Calculated properties

GGA-PBEsol run on sodium beryllium zinc phosphide (NaBe2Zn2P3) in C2/m, No. 12 finished: mean distance from Zn to its 3 nearest neighbours = 2.296 Å
GGA-PBEsol run on La4ZnCd2HgSi4 in C2, No. 5 finished: mean distance from Zn to its 3 nearest neighbours = 2.394 Å, mean distance from Hg to its 3 nearest neighbours = 2.549 Å